GGA-PBEsol gives In2 La1 O6 Sc1 (space group R-3) (-0.8% axial strain in the [11-20] direction) a static dielectric constant ε_0 of 16.2.
GGA-PBEsol predicts that Sr2SeH2 (space group I4/mmm) (+4.5% shear strain between [110] and [001]) has a static dielectric constant ε_0 of 12.9.
r²SCAN gives Cd1 Mg1 S4 Zn2 (space group Cm) (under biaxial strain of +2.4% in the (001) plane) a static dielectric constant ε_0 of 8.4.
GGA-PBEsol gives ordered Ba0.5Sr0.5Te (space group R-3m) (+3% axial strain in the [11-20] direction) a static dielectric constant ε_0 of 12.4.
GGA-PBEsol gives Li1 Lu1 S1 Te1 (space group P3m1) a static dielectric constant ε_0 of 12.5.
GGA-PBEsol gives Ga4AlP3As2 (space group R3m) (remark: doubtful) a static dielectric constant ε_0 of 13.1.
GGA-PBEsol predicts that Cd1 Cu2 S4 Ti1 (space group I-42m) (-1.5% axial strain in the [100] direction) (remark: doubtful) has a static dielectric constant ε_0 of 14.7.
GGA-PBEsol gives KICl2 (space group P63/mmc) a static dielectric constant ε_0 of 5.6.